DFT results

a-ZrO<sub>2</sub> with a crystalline Rh<sub>3</sub>Al metal gate by r2SCAN (remark: a learned potential made the glass; this method failed its lab check) → effective work function 4.662 eV
AgMg(110) on an AlF<sub>3</sub>(11−20) substrate by r²SCAN+rVV10 (remark: this method failed its lab check) → work of separation 0.61 J/m², work of adhesion (at most twice the metal's surface energy) 0.61 J/m², contact angle 116 degrees